{"compound": "CsRbSnS3", "space_group": "C2/m", "method": "DD-r2SCANH with spin-orbit coupling", "DD-r²SCANH direct–fundamental gap difference Eg,dir − Eg [eV]": 0.01}